First-principles data

We ran LAK on r2SCAN geometries on an O atom (bonded to 1 Ga and 2 Zn; 3.46 Å from the defect) at an O vacancy (charge 0; the missing O was bonded to 2 In and 1 Zn; nearest metals Zn at 1.6 Å, In at 1.9 Å, In at 2.5 Å, Ga at 3.0 Å and Ga at 3.5 Å) in low-density non-crystalline InGaZnO4 (mass density 4.75 g/cm³) (remark: such values missed their lab check; a learned potential made the glass) and found that its quadrupole coupling C_Q of ¹⁷O is 4.56 MHz.